DFT results

La3Rh3Sn2Sb in Amm2
functional: MACE-MPA-0 (machine-learned potential)
shear modulus (Hill average): 35.77 GPa
Young's modulus (Hill average): 94.92 GPa
highest zone-centre vibration of the computed cell: 176.6 cm⁻¹
energy of mixing from LaRhSn and LaRhSb in the P-62m structure: -6.522 meV/atom
Poisson's ratio (Hill average): 0.327
longitudinal speed of sound in a polycrystal: 4.022 km/s

Al3As2Sb in I-4m2
functional: GGA-PBEsol
shear modulus (Hill average): 35.01 GPa
Young's modulus (Hill average): 89.02 GPa
elastic constant C11: 118.7 GPa
elastic constant C12: 27.54 GPa
elastic constant C13: 48.98 GPa
elastic constant C33: 95.57 GPa